DFT results

With HSE06, we obtain for 1T-PdSe2 a DOS within ~0.2 eV of E_F of 0.297 states/eV per atom and a ⟨v_F⟩ of 5.321 10⁵ m/s.

With HSE06, we obtain for the Co5InAl4 (110) surface (P4/mmm, no. 123) (6.0 Å film) a calculated E_gap of 0.00 eV.

Calculations on the W5Ag2 (110) surface (C2/m, no. 12) (8.7 Å film) with HSE12s yield a DOS within ~0.2 eV of E_F of 0.580 states/eV per atom.

Calculations on the La3V2N6 (101) surface (I4/mmm, no. 139) (7.6 Å film) with r2SCAN+SOC yield an electron work function of 2.97 eV.

Calculations on the Bi_Pt defect in Pt (1 in 27) with SevenNet-0 (machine-learned potential) yield a substitution energy of 0.07 eV.

Calculations on the (001) surface of Nb6WMo5 (Immm) (13.6 Å film) with LDA yield an electron work function of 4.35 eV.

Calculations on the V2AlC (11-20) surface (R3m, no. 160) (7.2 Å film) with r2SCAN yield a surface energy σ of 2.97 J m-2.

Calculations on the CaPd2GeSi (100) surface (I4mm, no. 107) (8.4 Å film) with HSEsol+SOC yield a DOS within ~0.2 eV of E_F of 0.432 states/eV per atom.

With HSE06, we obtain for the Sc3Te4 (110) surface (C2/m, no. 12) (11.6 Å film) (remark: doubtful: it includes the strain energy of another functional's geometry) a surface energy σ of 0.56 J m-2.

Calculations on the (100) surface of ScFeSi (P4/nmm) (11.7 Å film) with rMS-RPBEl (remark: doubtful: it includes the strain energy of another functional's geometry) yield a surface energy σ of 2.01 J m-2.

Calculations on Ta substituting for W (next to 3 S and 3 Se) in W2S3Se (P3m1) (25% Ta) with LDA yield a calculated E_gap (HOMO-LUMO) of 0.000 eV.

Calculations on palmierite-type Sr3V2O8 with mBJ yield an electron effective mass of 3.01 m0.